According to DFT-PBE, the (11-20) facet of hexagonal Y<sub>2</sub>SSe<sub>2</sub> (P-6m2, hexagonal) (film thickness 8.8 Å) has an ionization potential of 4.10 eV.

According to LAK, a neutral Al vacancy in ScAl2N3 (Immm) (30-atom cell) (remark: doubtful: the moment doesn't fit the electron count, so bands are partly filled on this k-mesh) has a total magnetic moment per cell of 1.875 Bohr magnetons and a largest local magnetic moment (spin contribution) of 0.404 Bohr magnetons.

At the DFT-PBE level, monoclinic barium lanthanum tantalum oxide (Ba<sub>2</sub>LaTaO<sub>6</sub>) (C2/m, monoclinic) shows a volume of 16.6 Å³/atom.

According to DFT-PBE, the (110) facet of monoclinic In<sub>2</sub>Ge<sub>2</sub>O<sub>7</sub> (film thickness 5.3 Å) has a calculated band-gap energy of 1.56 eV. In the lab, bulk In2Ge2O7 (C2/m) shows a band gap of 4.43 eV.

According to DFT-HSE06, BeZnSnGeP4 (I-4) has a calculated band-gap energy of 1.77 eV.

At the DFT-r2SCAN level, orthorhombic Au-Cu-Sn compound AuCuSn<sub>8</sub> (C222, orthorhombic) (remark: doubtful: it includes the strain energy of another functional's geometry) shows a formation energy per atom of 0.09 eV/atom.

According to rev-vdW-DF2, a sheet of WMoO6 (Pmn21) (1 layer) has a m<sub>e</sub>* of 0.50 m₀.

At the r²SCAN+rVV10 level, an isolated sheet of tetragonal lead zinc oxide (PbZnO<sub>2</sub>) (P4mm, tetragonal) (4L) shows an average nearest-neighbour interatomic distance of 2.081 angstrom, a z<sub>max</sub> − z<sub>min</sub> of the atomic positions of 14.68 angstrom and an average interlayer distance d of 4.351 angstrom.

At the DFT-PBEsol level, trigonal Co-Pd-Ag-Sn compound Co<sub>3</sub>PdAg<sub>5</sub>Sn<sub>3</sub> (P3m1, trigonal) shows a net spin moment of 0.32 μ_B/atom.

At the TPSS level, La3Y3Ta2O14 (Pm) shows a calculated band-gap energy of 3.69 eV.

At the DFT (LDA) level, an isolated sheet of rhombohedral BiSnSbTe<sub>4</sub> (R3m, rhombohedral) (2L) (remark: doubtful) shows an ionization potential of 4.97 eV.

At the DFT (LDA) level, face-centered cubic Au (remark: doubtful) shows a density of states within about 0.4 eV of the Fermi energy of 0.266 states/eV per atom.

At the DFT-r2SCAN level, an isolated sheet of Ge<sub>2</sub>Bi<sub>2</sub>InGaSe<sub>8</sub> (remark: doubtful) shows an ionization potential of 5.59 eV.

At the optB88-vdW level, the (010) facet of monoclinic Pt-Ni-Cu compound PtNiCu<sub>2</sub> (C2/m, monoclinic) (film thickness 7.9 Å) shows a net spin moment of 0.10 μ_B/atom.

At the DFT-PBE level, B substituting for P (B<sub>P</sub>) in cubic iridium phosphide (Ir<sub>2</sub>P) (Fm-3m, cubic) (sublattice concentration 1/8) (remark: doubtful) shows a density of states within about 0.4 eV of the Fermi energy of 0.456 states/eV per atom.

According to HSE06@PBE, an isolated sheet of Mo<sub>3</sub>S<sub>4</sub>Se<sub>2</sub> has a calculated maximum bandgap in the neighbourhood of the Fermi energy of 2.246 eV and a calculated HOMO-LUMO gap of 2.246 eV.